DFT results

Task: estimate the DFT-HSE06 result for a F atom occupying a Te lattice site in zinc-blende cadmium telluride (in its lowest form at each charge) (remark: a charge isn't stable at this strain; not checked against measurements).
Answer: hydrostatic strain-induced shift in formation energy for charge state q = -1 at ΔV/V = +1.5%, with E_F at the valence band maximum 115 meV and ΔE_f at +2% biaxial strain in the (001) plane, lowest-energy defect orientation, q = -1, E_F = E_VBM -48 meV

Q: What does DFT-HSE06 give for Ga on the Sb site in zinc-blende gallium antimonide (F-43m) (in its lowest form at each charge) (remark: the spin is unsure; not checked against measurements)?
A: The change in defect formation energy at +1.5% volumetric strain under hydrostatic deformation, charge state 0 is -4 meV and the change in defect formation energy at +1% strain under uniaxial stress along [110] for charge state 0, most favorable orientation is -20 meV.